First-principles data

tetragonal Cu2 Mg1 Si1 Te4 (space group I4̄2m) | r²SCAN+rVV10 | ΔHf -0.32 eV/atom
tetragonal N4 Sc4 Ti1 (space group I4/m) | DFT (r2SCAN) | ΔHf -1.88 eV/atom
triclinic Cu2 Ir1 O5 Sr2 (space group P1̄) | DFT (r2SCAN) | ΔHf -1.59 eV/atom
orthorhombic I1 Mg5 P3 (space group Pmma) | DFT (r2SCAN) | ΔHf -0.78 eV/atom
CoRh3O6 (space group R3m) | r²SCAN+U | ΔHf -1.08 eV/atom
orthorhombic Fe3 Pd2 Sb10 (space group P2₁2₁2) | r²SCAN+rVV10 | ΔHf -0.12 eV/atom
trigonal Au1 Bi1 In2 (space group P3̄m1) | r²SCAN+rVV10 | ΔHf -0.19 eV/atom
BaCu3Ga5 (space group P21/c) | DFT (r2SCAN) | ΔHf -0.29 eV/atom
Mg2MnSnO6 (space group R3) | r²SCAN+U+rVV10 | ΔHf -2.38 eV/atom
orthorhombic Cl1 P1 Si3 (space group Pmn2₁) | vdW-DF-cx | ΔHf -0.35 eV/atom
LiPt2ScO6 (space group Cmmm) | DFT (r2SCAN) | ΔHf -1.64 eV/atom
monoclinic Mo1 O7 Ta2 (space group C2/c) | r²SCAN+U | ΔHf -2.84 eV/atom
monoclinic Nb4 O15 Tc2 (space group C2/c), non-spin-polarized | DFT (r2SCAN) | ΔHf -2.39 eV/atom
orthorhombic C1 Mg1 N2 (space group Pnma) | r²SCAN+rVV10 | ΔHf -0.77 eV/atom; vs measured: C1 Mg1 N2 (R-3m): formation enthalpy -61 kcal/mol, or -0.661 eV/atom (298 K)
orthorhombic Cr1 S3 Y1 (space group Pnma) | r²SCAN+rVV10 | ΔHf -1.74 eV/atom
triclinic B2 Bi1 Se6 (space group P1̄) | r²SCAN+rVV10 | ΔHf -0.20 eV/atom
tetragonal Cl1 O3 Te1 Y3 (space group P4mm) | r²SCAN+rVV10 | ΔHf -3.23 eV/atom
monoclinic Cd1 Cu1 O2 (space group P2/c) | r²SCAN+U | ΔHf -1.06 eV/atom
Hf6Ti20FeC27 (space group Fm-3m) | DFT (r2SCAN) | ΔHf -0.90 eV/atom
triclinic Ba2 Hf1 Nb1 Te6 (space group P1̄) | DFT (r2SCAN) | ΔHf -1.25 eV/atom
monoclinic Al1 B1 O5 V1 (space group P2₁/c) | r²SCAN+U | ΔHf -2.83 eV/atom
Mg-Tschermak pyroxene (MgAl₂SiO₆) | DFT (r2SCAN) | ΔHf -3.15 eV/atom
monoclinic F7 La1 V1 (space group P2₁/c) | r²SCAN+U+rVV10 | ΔHf -3.66 eV/atom
AlTiN (space group P63/mmc) | DFT (r2SCAN) | ΔHf -1.18 eV/atom